{"compound": "individual Cu ad-atom on Cu(111) whose topmost layer has one in four atoms replaced by Pd", "method": "GGA-PBEsol", "remark": "not checked against measurements; the added element's arrangement is assumed", "hopping barrier along the easiest diffusion direction [eV]": 0.162}